DFT results

Formula, Symmetry, Case, Functional, Net spin on the atom (in its Voronoi cell) [electrons]
diamond cubic Si, Fd-3m, "C on Si's site next to Zn on Si's site, charge -1, spin 1/2, about Cs symmetry, nucleus: Si with 4 Si at 2.35 to 2.36 Å, 3.88 Å from the atom with the most spin, mean of 2 alike", PBEsol on HSE06 geometries, 0.017